Q: What does rev-vdW-DF2 give for alpha-PbO [P4/nmm, No. 129]?
A: The density is 9.046 g/cm³, the mean distance to the nearest neighbour is 2.341 Å, the lattice constant a is 4.033 Å, the lattice constant c is 5.039 Å and the mean distance from the Pb site to its 4 nearest neighbours is 2.341 Å.
When it is measured, the density is 9.334 g/cm³ (litharge, tetragonal, X-ray) and a = 3.976, c = 5.023 Å (tetragonal).

Q: What does PBEsol give for tetragonal In₃Na₅O₄ [I4/mmm, No. 139]?
A: The density is 4.295 g/cm³, the mean distance to the nearest neighbour is 2.257 Å, the lattice constant a is 6.756 Å, the lattice constant c is 8.868 Å and the mean distance from the Na site to its 2 nearest neighbours is 2.374 Å.

Task: estimate the PBE result for CuAu-ordered Ga₂PAs [P4̄m2, No. 115].
Answer: density 4.580 g/cm³, mean distance to the nearest neighbour 2.421 Å, lattice constant a 3.976 Å, lattice constant c 5.628 Å and mean distance from the Ga site to its 4 nearest neighbours 2.436 Å

Task: estimate the PBEsol result for BaTiO2Te [I4mm].
Answer: density 6.170 g/cm³, mean distance to the nearest neighbour 2.338 Å, lattice constant a 3.695 Å, lattice constant c 13.59 Å and mean distance from the Ba site to its 4 nearest neighbours 2.545 Å